DFT results

## full-Heusler Fe2TiSi
DFT-r2SCAN results
Frohlich binding (hole): 12 meV
Frohlich binding (electron): 23 meV

## rhombohedral CuScO2
DFT-r2SCAN results
Frohlich binding (hole): 148 meV
Frohlich binding (electron): 85 meV

## wolframite-type GaTaO4
DFT-r2SCAN results
Frohlich binding (hole): 297 meV
Frohlich binding (electron): 179 meV

## MgSb2O4 [P42/mbc]
DFT-r2SCAN results
Frohlich binding (hole): 173 meV
Frohlich binding (electron): 139 meV